compound & case & functional & remark & result \\
\hline
gaseous MnCp2 & name: bis(cyclopentadienyl)manganese & binary-encounter-Bethe (BEB) theory on G0W0 levels//ωB97X-D3(BJ) & not checked against measurements; a ground state's spin is unsure & peak total electron-impact ionization cross section 29.3 Å²; electron energy at the peak of the ionization cross section 74 eV \\
amorphous indium-gallium oxide (1:2 In:Ga) & Ga atom (bonded to 4 O; 3.64 Å from the defect) at an O vacancy holding one H (charge -1; as H on metal; the missing O was bonded to 2 In and 1 Ga; nearest metals Ga at 1.6 Å, In at 2.4 Å, In at 2.5 Å, Ga at 3.2 Å and Ga at 3.4 Å) & LAK on r2SCAN geometries & such values missed their lab check; a learned potential made the glass; metals trap two of the electrons, and in HSE06 such forms are almost never as stable as charge +1; includes a lasting rearrangement of the glass; the sign means little, as η is near 1 & quadrupole coupling C_Q of ⁷¹Ga 13.3 MHz \\
gaseous FeCl2 & name: iron dichloride & binary-encounter-Bethe (BEB) theory on G0W0 levels//ωB97X-D3(BJ) & not checked against measurements & total electron-impact ionization cross section at 12 eV 0.0692 Å²; total electron-impact ionization cross section at 15 eV 1.48 Å²; total electron-impact ionization cross section at 20 eV 3.92 Å²; total electron-impact ionization cross section at 30 eV 7.06 Å²; total electron-impact ionization cross section at 50 eV 9.58 Å²; total electron-impact ionization cross section at 70 eV 10.1 Å² \\
amorphous In-Ga oxide (In:Ga = 2:1) & O atom (bonded to 3 In and 1 Ga; 3.09 Å from the defect) at an O vacancy (charge 0; the missing O was bonded to 2 In and 1 Ga; nearest metals In at 1.6 Å, Ga at 1.7 Å, In at 2.6 Å, In at 3.3 Å and In at 3.6 Å) & LAK on r2SCAN geometries & such values missed their lab check; a learned potential made the glass; the sign means little, as η is near 1 & quadrupole coupling C_Q of ¹⁷O 2.13 MHz \\